Computed values

1. the reaction Al(acac)(CH3)2* → Al(acac)(CH3)* + CH3* on Ni(111), acac: acetylacetonate: harmonic transition-state theory on RPBE//rev-vdW-DF2 (remark: DFT didn't follow the whole path) log10 of the backward rate constant in s⁻¹ (300 °C, per site at unit coverages) 4.6, log10 of the reaction probability per collision from the gas (300 °C) -20.9
2. Zn0.67Mg0.33O (wurtzite), Ga content 8.33% of cation sites, compensating cation vacancies 4.17% of cation sites, stress-free, single Zn26Mg16Ga4O48 special quasirandom structure, lowest-barrier path found without constraints for polarization reversal in 48 formula units: r²SCAN+rVV10 volume per cation site (at the transition state) 23.28 Å³, c/a ratio (at the transition state) 1.570, computed band gap (at the transition state) 1.66 eV
3. a-SiO2 with 4.1 surface OH sites per nm², band of the bend of OH bonded to Si (the higher in wavenumber of 2 such; one mode per cell) at the reacting site after the step O-H* + O-Ru(C5H5)* → (O)2Ru* + CpH (earlier: RuCp2 binds at O-H and loses Cp as CpH), 1.5 nm² supercell: PBEsol (remark: such values missed their lab check in r2SCAN+rVV10; one small patch, and a learned potential made the glass; the product may have lower forms) harmonic wavenumber 1107 cm-1
4. zero-bias junction of FE Hf0.5Zr0.5O2(001) (Pca2_1) with N-terminated TiN(111) on both sides, 8 cation planes thick, ordered alloy, rock-salt TiN strained to fit the film, abrupt single-domain model, polarization counted from cubic fluorite, with 1/2 O added for each outermost cation at its top interface, at the bottom electrode: r²SCAN+rVV10 (remark: this method missed its lab check; an electrode reconstructed; includes any change in the interface's bonding) change in the electron barrier on polarization switching (pointing away from the electrode minus toward it) -2.14 eV, effective screening length -0.149 Å
5. fluorite CaF2, H_i, net spin moment: 0 μB for charge +1, 1 μB for charge 0: HISS (remark: one charge is never the lowest (negative U); such values missed their lab check) vertical photoionization energy (electron release from charge 0) 9.95 eV, vertical emission energy if radiative (hole capture at charge 0) 0.65 eV
6. N2 as a molecular interstitial in an amorphous InGaZnO4 model obtained by cooling at 3 K ps⁻¹, averaged over void-adjacent sites: HSE06 + transition-state theory with r²SCAN prefactors (remark: a learned potential made the glass; not checked against measurements; a lower hop is often missed; one hop doesn't show how mobile it is) log10 of the lowest-barrier hop's rate per second (charge 0, N2 moves to another place, at 100 °C) -10.3, log10 of the lowest-barrier hop's rate per second (charge 0, N2 moves to another place, at 250 °C) -3.6, log10 of the lowest-barrier hop's rate per second (charge 0, N2 moves to another place, at 400 °C) 0.1
7. MgO, V_Mg, net spin moment: 4 μB for charge +2, 3 μB for charge +1: DD-r²SCAN (remark: the spin is unsure; such values missed their lab check) vertical emission energy if radiative (electron capture at charge +2) 6.14 eV, vertical photoionization energy (hole release from charge +2) 2.48 eV
8. bare amorphous Al2O3 substrate, Cl atom (bonded to Ti; Cl-Ti 2.23 Å) of intact adsorbed TiCl4, adsorbate coverage of 0.90 per nm²: HSE06 ΔSCF on r²SCAN+rVV10 geometries (remark: not checked against measurements; one small patch, and a learned potential made the glass; at best metastable, as a reacted form is lower) core-level Cl 2p3/2 binding-energy shift (relative to Cl bonded to Ti in gaseous TiCl4) -1.84 eV